First-principles data

HSE06 on r2SCAN geometries predicts that an O atom (bonded to 2 In, 1 Ga and 1 Zn; 3.39 Å from the defect) at an O vacancy (charge 0; the missing O was bonded to 3 In and 1 Ga; nearest metals In at 1.6 Å, In at 2.2 Å, In at 2.5 Å, Ga at 2.6 Å and Zn at 3.4 Å) in reduced-density amorphous InGaZnO<sub>4</sub> (ρ = 4.75 g cm⁻³) (remark: such values missed their lab check; a learned potential made the glass) has a quadrupole coupling C_Q of ¹⁷O of -3.32 MHz.
r2SCAN+rVV10 gives HfCp2Cl2 adsorbed on amorphous SiO2 with 4.1 F per nm² (molecular adsorption, coverage 0.69 nm⁻²) (remark: one small patch, and a learned potential made the glass; the surface is metastable, as it has a lower form) a shortest nonbonded distance from adsorbate Cl to surface Si of 3.53 Å, a largest change in Hf-Cl bond length on adsorption of 0.021 Å, a largest change in Hf-C bond length on adsorption of -0.019 Å and a largest change in C-C bond length on adsorption of -0.010 Å.